At the PET-OMat-S+D3(BJ) (machine-learned potential) level, thiourea (CH4N2S) phase VI (at 1.5 GPa) shows a volume of 9 Å³/atom. According to PET-OMat-S+D3(BJ) (machine-learned potential), C4H20B4Cl2N2O6 (space group #2) has a volume of 10 Å³/atom. According to PBEsol, HfPtO4 (space group #65) has a volume of 12 Å³/atom. At the PBEsol level, Ga7AlN4P4 (space group #156) shows a volume of 16 Å³/atom.